Computed values

Within r2SCAN on HSE06 geometries, a nitrogen interstitial in alpha-aluminum(III) oxide in R-3c, rhombohedral (charge 0, spin 1/2, about C1 symmetry, nucleus: Al with 6 O at 1.72 to 1.98 Å, 2.51 Å from the atom with the most spin) is found to have a ²⁷Al nuclear quadrupole coupling constant (NQCC) of -15.2 MHz and a spin density integrated over the atom's Voronoi cell of 0.004 electrons. Within DD-PBE0 on HSE06 geometries, a germanium substitutional on aluminum in wurtzite aluminium nitride in P63mc, hexagonal (charge 0, spin 1/2, about Cs symmetry, nucleus: Al with 4 N at 1.89 to 1.90 Å, 5.22 Å from the atom with the most spin, mean of 2 alike) (remark: this charge is never the stable one) is found to have a ²⁷Al nuclear quadrupole coupling constant (NQCC) of 1.85 MHz and a spin density integrated over the atom's Voronoi cell of 0.003 electrons. A complex of an aluminum substitutional on silicon and a hydrogen interstitial in beta-trisilicon tetranitride (charge -1, spin 1/2, about Cs symmetry, nucleus: Al with 4 N at 1.83 to 1.84 Å, part of the defect, 2.59 Å from the atom with the most spin) was studied in HSE (remark: this charge is never the stable one), where its ²⁷Al nuclear quadrupole coupling constant (NQCC) equals 2.67 MHz, its EFG asymmetry (V_xx − V_yy)/V_zz equals 0.38, its spin density integrated over the atom's Voronoi cell equals -0.002 electrons and its p-orbital spin population in the atom's PAW sphere equals -0.001 electrons. Within PBEsol on HSE06 geometries, a complex of an aluminum substitutional on silicon and a fluorine interstitial in α-quartz silicon(IV) oxide in P3221, trigonal (charge -1, spin 1/2, about C1 symmetry, nucleus: Al with 4 O at 1.70 to 1.83 Å, part of the defect, 1.83 Å from the atom with the most spin) is found to have a ²⁷Al nuclear quadrupole coupling constant (NQCC) of 10.9 MHz and a spin density integrated over the atom's Voronoi cell of -0.001 electrons. Within DD-PBE0 on HSE06 geometries, Al on Ge's site in rutile GeO2 in P42/mnm (charge 0, spin 1/2, about Cs symmetry, nucleus: Al with 6 O at 1.83 to 1.97 Å, part of the defect, 1.97 Å from the atom with the most spin) is found to have a ²⁷Al nuclear quadrupole coupling constant (NQCC) of -4.06 MHz and a spin density integrated over the atom's Voronoi cell of -0.007 electrons. Within DD-PBE0 on HSE06 geometries, a complex of an aluminum substitutional on silicon and an oxygen vacancy defect in sinoite (disilicon dinitride oxide) (charge 0, spin 1/2, about C1 symmetry, nucleus: Al with 3 N at 1.79 to 1.80 Å, part of the defect, 3.14 Å from the atom with the most spin) (remark: this charge is never the stable one) is found to have a ²⁷Al nuclear quadrupole coupling constant (NQCC) of 21.6 MHz and a spin density integrated over the atom's Voronoi cell of 0.202 electrons.